We ran LDA on rescaled PBEsol geometries on the [011]-oriented step edge on the aluminum-terminated (100) face of AlRu (Pm3̄m) (unreconstructed, one layer high, from the vicinal (3 -1 1) surface with terraces 6.3 Å wide, second lowest-energy edge termination in PBEsol at midway chemical potentials, whose least coordinated atom is Al with 4 neighbours, with 1 more Al atom per period than the crystal and its terraces would have) (remark: the same calculation in r2SCAN+rVV10 missed its lab check) and found that its step energy per repeat unit at the midpoint of the pure-element chemical potential limits is 1887 meV, its E_step per unit length (μ midway between the pure-element limits) is 450.5 meV/Å, its E_step per period (Ru-rich, μ_Ru = μ of pure Ru) is 2515 meV and its E_step per period (Al-rich, μ_Al = μ of pure Al) is 1259 meV.